Neutral interstitial oxygen in CNiO₅ (P1, no. 1) (35-site supercell, all Δμ = 0 relative to the elemental phases) was studied in r2SCAN (remark: doubtful: it includes the strain energy of another functional's geometry), where its formation energy equals 1.5 eV. A neutral gallium-on-platinum antisite (4-fold site) in Ca₂CuGa₄Pt₃ (P-4m2, no. 115) (30-site supercell, all Δμ = 0 relative to the elemental phases) was studied in r²SCAN+D3(BJ), where its formation energy equals 1.0 eV. Within HSE06, a neutral P vacancy in Ga3PAs2 (C222) (24-atom cell, from the pure elements) (remark: doubtful: it includes the strain energy of another functional's geometry) is found to have a formation energy of 3.7 eV. Within r2SCAN, a neutral platinum-on-yttrium antisite in CaPt₂Y (P4/mmm, no. 123) (32-site supercell, all Δμ = 0 relative to the elemental phases) is found to have a formation energy of 2.6 eV. Within SevenNet-l3i5 (machine-learned potential), a neutral selenium-site vacancy (site 1 of 2) in Sc₄Se₃Te (Pmmm, no. 47) (32-site supercell, all Δμ = 0 relative to the elemental phases) is found to have a formation energy of 3.8 eV. Within PET-OMat-S (machine-learned potential), a neutral Ge vacancy (site 2 of 6) in Ge11Si (P1) (36-atom cell, Ge-rich) is found to have a formation energy of 2.7 eV. A neutral germanium-on-aluminum antisite in AlBaGe (P-6m2, no. 187) (24-site supercell, all Δμ = 0 relative to the elemental phases) was studied in AM05 (remark: doubtful: it includes the strain energy of another functional's geometry), where its formation energy equals -0.1 eV. Within r2SCAN, a neutral P-on-Mg antisite in MgAgP (F-43m) (24-atom cell, from the pure elements) is found to have a formation energy of 3.8 eV. Within r²SCAN+SOC, a neutral Ca-on-Pb antisite in CaPtPb2O6 (Cmmm) (30-atom cell, from the pure elements) (remark: doubtful: it includes the strain energy of another functional's geometry) is found to have a formation energy of -4.0 eV. A neutral titanium-on-indium antisite in C₂InSnTi₄ (P-6m2, no. 187) (32-site supercell, all Δμ = 0 relative to the elemental phases) was studied in PBEsol, where its formation energy equals 1.4 eV. Within PBEsol+D3, a neutral tellurium-site vacancy (site 1 of 2) in Ag₂SiSnTe₄ (Fmm2, no. 42) (32-site supercell, all Δμ = 0 relative to the elemental phases) (remark: doubtful: it includes the strain energy of another functional's geometry) is found to have a formation energy of 1.2 eV. A neutral barium-site vacancy (site 1 of 2) in Ba₃LiO₉Ta₂ (P-3m1, no. 164) (30-site supercell, all Δμ = 0 relative to the elemental phases) was studied in PBEsol, where its formation energy equals 9.6 eV.